Simulation summary

When W2ReFeB3 [#63] is calculated with r2SCAN, with the LDA for the positron, the positron lifetime in the perfect crystal is 90 ps.